DFT results

optB88-vdW//PBE0-D3(BJ) gives the gas-phase reaction Al(N(CH3)2)F2 → Al(CH3N)F2 + CH3 (remark: not checked against measurements) a molar enthalpy of reaction at 298 K of 359.3 kJ mol⁻¹. r2SCAN+rVV10 gives a Cl atom (in Cl3Hf; bonded to Hf) of the adsorbed product of the step HfCl4 → HfCl3* + Cl* on pristine GaN(10$\bar{1}$0) (areal coverage of 1.01 per square nanometer) (remark: the product may have lower forms) a bond length d(Cl-Hf) of 2.31 Å and a height relative to the topmost heavy atom of the surface before adsorption of 3.2 Å. r2SCAN gives an In atom (bonded to 5 O; 3.74 Å from the defect) at an O vacancy (charge 0; the missing O was bonded to 2 Ga and 1 Zn; nearest metals Ga at 1.4 Å, Ga at 1.5 Å, Zn at 2.1 Å, Ga at 2.8 Å and Ga at 3.7 Å) in amorphous In-Ga-Zn oxide (In:Ga:Zn = 2:1:1) (remark: not checked against measurements; a learned potential made the glass; with the core hole its sign may differ) an In 1s XPS binding energy shift (initial-state approximation) referenced to the mean of all In sites in the defect-free film of -0.09 eV and an In 1s binding energy shift without final-state effects, relative to the same atom in the absence of the defect of 0.20 eV. ωB97X-D3(BJ) gives gaseous Au(PH3)⁻ (singlet, anion of: (phosphine)gold) a Hirshfeld partial charge on gold of -0.78 e and a Hirshfeld charge of the phosphine ligand of -0.22 e. optB88-vdW//r2SCAN+rVV10 gives a full inhibitor layer of CF3C2H4SH (bound by CF3C2H4SH + NH2* → C3H4SF3* + NH3) on amorphous Si$_{3}$N$_{4}$ film surface with NH$_{2}$ and NH site densities of 4.3 and 4.3 nm⁻², respectively (in-plane cell area 1.16 nm², areal density of 3.4 molecules/nm²) (remark: r2SCAN+rVV10 missed its lab check on layers' densities and losses; one patch of a glass that a learned potential made; the slab has a lower form; this layer may not form) a mean ΔE$_{rxn}$ per molecule of -0.40 eV and a reaction energy of re-inserting the least stable molecule into the layer of -0.30 eV. PBE0-D3(BJ) on r2SCAN+rVV10 geometries predicts that the reaction Si-O + H2O → Si-OH + H-O of one molecule with one Si-O bond in borosilicate glass with an atomic ratio B:Si = 4:15 (modeled as Si$_{30}$B$_{8}$O$_{72}$) (for one representative 1.63 Å Si–O bond, attacked Si coordinated by 4 O, leaving O by 2 Si, Si–O–Si angle 140°) (remark: not checked against measurements; the glass is a bond-switching model) has an energy of the molecular precursor state relative to the gas-phase molecule plus the empty glass of -0.41 eV. ωB97M-V//r2SCAN+rVV10 gives the etch step (*Si)SiBr3 + HF(g) + H2O(g) → *SiH + H2O(g) + SiBr3F(g) (HF breaking the last Si-Si back bond, with H2O as the proton's relay) on Si(111), with one H on each top Si atom (1.15 nm² cell) (remark: r2SCAN+rVV10 missed its lab check on barriers; a higher saddle may lie on the way; the saddle covers only a later part of the step; the saddle covers only part of the step) a reverse activation energy from the adsorbed products of 2.81 eV. transition-state theory on ωB97M(2)//PBE0-D3(BJ) gives the gas-phase reaction SiMe3(NHtBu) → SiMe3(NH2) + Me2C=CH2 (remark: not checked against measurements) a log10 k∞ (s⁻¹) at 200 °C of -19.7, a log10 k∞ (s⁻¹) at 300 °C of -13.9 and a log10 k∞ (s⁻¹) at 400 °C of -9.8. rev-vdW-DF2 on r2SCAN+rVV10 geometries gives one Li atom on free-standing monolayer 1H-WS2 with one S vacancy in the upper face (remark: not checked against measurements; the path crosses beside the opening) a through-sheet diffusion barrier from above, starting at the landing site of 5.33 eV and a through-layer migration barrier for an atom landing on the lower face, relative to its landing site of 5.13 eV. ωB97X-D3(BJ) predicts that the transition state of the gas-phase addition MoOF4 + BCl3 → Mo(BCl2O)ClF4 (singlet path, step 1 of 2) has a B–Cl separation for the bond that undergoes scission in the reaction of 1.83 Å, a MBO of the B–Cl bond that breaks in the reaction of 0.99, a Mo–Cl separation for the bond created by the reaction of 2.75 Å, a Mo-Cl Mayer bond order (bond formed by the reaction) of 0.44, a B–O separation for the bond created by the reaction of 2.00 Å and a B-O Mayer bond order (bond formed by the reaction) of 0.30. RPBE//rev-vdW-DF2 gives adsorbed H atom on CO-precovered Rh(111), CO precoverage 9.9 × 10¹⁴ cm⁻² (lateral cell area: 1.01 nm²) (remark: the same calculation in rev-vdW-DF2 missed its lab check on clean surfaces) a formation energy with H$_{2}$(g) as the reference state of -0.15 eV and an adsorption energy difference from the bare surface (positive if weaker) of 0.22 eV. r2SCAN ΔSCF gives Pt incorporated on the Ga sublattice in IGZO [P2/m] (Ga and Zn ordered in rows, charge -1, atom: O with 2 Zn at 1.89 Å and 1 Ga at 1.90 Å, 2.7 Å from the defect) (remark: such values missed their lab check) an O 1s binding energy shift with respect to the corresponding site in the pristine bulk of -1.45 eV, an O 1s core-level binding energy shift relative to the average over O sites in the perfect crystal of -1.37 eV, an initial-state O 1s binding-energy shift with respect to the corresponding site in the pristine crystal of -1.34 eV and a core-hole screening component of the oxygen 1s XPS chemical shift vs. the same crystallographic site in the defect-free crystal of -0.11 eV. harmonic transition-state theory on r2SCAN+rVV10//rev-vdW-DF2 predicts that CH$_{2}$* -> CH* + H* on δ-Ni$_{2}$Si(100) with Ni termination, in the b < a < c setting (remark: the same calculation in rev-vdW-DF2 missed its lab check on barriers) has a log10 of the forward rate constant in s⁻¹ at 200 °C of 4.8, a log10 of the forward rate constant in s⁻¹ at 300 °C of 6.3, a log10 of the forward rate constant in s⁻¹ at 400 °C of 7.3 and a log10 of the reverse rate constant in s⁻¹ at 300 °C, per site at unit coverages of 7.8. r2SCAN predicts that wurtzite AlN with 12.5% In and 12.5% Gd on the cation sublattice (unstressed, disorder represented by a single Al$_{36}$In$_{6}$Gd$_{6}$N$_{48}$ quasirandom cell) (remark: the same calculation in r2SCAN+rVV10 missed its lab check) has an optical dielectric constant normal to the c-axis of 4.97 and a high-frequency dielectric constant parallel to the c axis of 5.14. r2SCAN gives W at the Σ5 (310)[001] symmetric tilt grain boundary in fcc Cu (one solute atom per 0.81 nm²) (remark: this method missed its lab check) a minimum segregation energy over all sites, relative to a substitutional site in bulk Cu (negative if bound) of -0.72 eV. RPBE on r2SCAN+rVV10 geometries predicts that single Fe atom on free-standing ML h-BN with an N-rich 5-7 tilt grain boundary (N-N bonds, misorientation 21.8°) (remark: the same calculation in r2SCAN+rVV10 missed its lab check) has an adsorption energy at the most stable site, relative to the isolated atom (positive = bound) of 1.47 eV, a transition-state energy for penetration relative to the free atom of 0.97 eV, an energy of the lowest-energy site referenced to the adatom on the pristine sheet of -1.62 eV and an energy difference between the penetration transition state and an adatom on the pristine sheet, positive if the transition state is higher of 0.82 eV. harmonic transition-state theory on RPBE//rev-vdW-DF2 predicts that the dissociation of adsorbed NH$_{3}$ into adsorbed NH$_{2}$ and H on Co(0001) has a log10 of the forward rate constant in s⁻¹ at 200 °C of 0.1, a log10 of the forward rate constant in s⁻¹ at 300 °C of 2.3, a log10 of the forward rate constant in s⁻¹ at 400 °C of 3.8, a log10 of the reverse rate constant in s⁻¹ at 300 °C, per site at unit coverages of 3.0 and a log10 of the reaction probability per incident gas molecule at 300 °C of -10.3. rev-vdW-DF2 predicts that the surface reaction CNH$_{2}$_ads → CNH_ads + H_ads on IrAl(110), Al/Ir termination (remark: not checked against measurements) has a reaction energy relative to isolated adsorbed species, without coadsorbate interactions of -0.11 eV. PBEsol on HSE06 geometries gives a complex of N incorporated on the O sublattice and Ge incorporated on the In sublattice in bixbyite indium oxide [Ia$\bar{3}$] (charge +3, spin 1/2, on the In site with 6 O at a mean 2.19 Å, about C1 symmetry, nucleus: In with 5 O at 2.09 to 2.17 Å, 3.03 Å from the atom with the most spin) an indium-115 quadrupole coupling constant eQV_zz/h of 311 MHz and an atomic spin population (Voronoi partitioning) of 0.006 electrons. scalar-relativistic LDA predicts that an isolated pair of neutral Br and Au atoms (lowest electronic state found, spin-unrestricted) (remark: unlike r2SCAN's) has a N$_{α}$ − N$_{β}$ at R = 0.35 Å of 2. r2SCAN gives a Ga atom (bonded to 4 O; 3.74 Å from the defect) at interstitial H (charge -1; as H on metal; nearest metals In at 1.8 Å, Ga at 2.4 Å, Zn at 2.6 Å, Zn at 2.7 Å and Ga at 3.3 Å) in amorphous phase of In-Ga-Zn-O with 1:1:4 cation stoichiometry (remark: such values missed their lab check; a learned potential made the glass; usually not the lowest form at this charge) a ⁷¹Ga QCC (C_Q) of 9.9 MHz and a η$_{Q}$ of 0.88. CCSD(T)//ωB97X-D3(BJ) gives the C$_{2}$H$_{5}$ + Cl⁻ channel of DEA to gaseous C$_{2}$H$_{5}$Cl (parent molecule: chloroethane) (remark: not checked against measurements) a thermochemical onset at 0 K of 0.03 eV. PBEsol gives the Σ7 (321) symmetric tilt boundary about [$\bar{1}$11] in CsCl-type NiAl with aluminum in place of nickel (areal solute density 1.09 atoms/nm²) (remark: not checked against measurements) a segregation energy relative to the equivalent site in bulk NiAl (negative if bound), most stable site of -0.94 eV. r2SCAN+rVV10 predicts that the etch step *ZnF + HF(g) → *ZnF-F + H (on 1 O) (HF splitting its H-F bond) on fluorinated wurtzite ZnO(0001), with 5.6 bridging F per nm² (before the step, one O at the site has bonded Zn neighbors at 1.93, 1.93, 1.93 and 1.98 Å, simulation cell area 1.08 nm²) (remark: the polar slab has an unscreened field) has a Zn-F distance at the transition state (a bond that the reaction forms) of 2.40 Å, a fluorine–hydrogen separation in the transition state for the bond that breaks of 1.14 Å and a lower bound for the imaginary wavenumber at the transition state of 313 cm-1.